First-principles data

HfSiO4 [I4_1/amd, tetragonal], (110)-oriented surface, 11.7 Å thick by PBE → CBM depth below vacuum 3.4 eV
GaAl2P2As [Imm2, orthorhombic], (010)-oriented surface, 7.8 Å thick by HSE06@PBE → CBM depth below vacuum 3.9 eV
KCaCO3F [P-6m2, hexagonal], (11-20)-oriented surface, 10.3 Å thick by HSE06 → CBM depth below vacuum 1.4 eV
BN [Fmm2, orthorhombic], two-dimensional (2D) nanosheet, 2L by rev-vdW-DF2 → CBM depth below vacuum 1.8 eV; vs measured: BN (cubic, F-43m): electron affinity = -0.3 eV
wurtzite ZnS, (10-10)-oriented surface, 6.6 Å thick by PBEsol → CBM depth below vacuum 3.6 eV; vs measured: ZnS (phase not stated): electron affinity = 3.9 eV (300 K)
Al2PAs [R3m, rhombohedral], (11-20)-oriented surface, 11.8 Å thick by RPBE → CBM depth below vacuum 4.3 eV
HfZrO4 [Pmmn], (010) surface, 3.6 Å film by PBEsol → CBM depth below vacuum 2.5 eV
HfSiTe4 [Cmc21], (110) surface, 3.8 Å film by LAK → CBM depth below vacuum 3.5 eV
wurtzite AlN [P63mc], (10-10) surface, 10.8 Å film by LDA → CBM depth below vacuum 3.1 eV; vs measured: AlN (P63mc): electron affinity = 1.9 eV
Zn2SSe [Pmc2_1, orthorhombic], (010)-oriented surface, 13.7 Å thick by PBE → CBM depth below vacuum 4.0 eV
Zn2AsBr [R3m, rhombohedral], (11-20)-oriented surface, 6.1 Å thick by WC → CBM depth below vacuum 3.9 eV
ZnCoBr4, sheet by HSE06 → CBM depth below vacuum 4.4 eV